Hg2SeS [P-4m2]; GGA-PBEsol; mixing enthalpy with respect to F-43m HgS and F-43m HgSe 4.831 meV atom⁻¹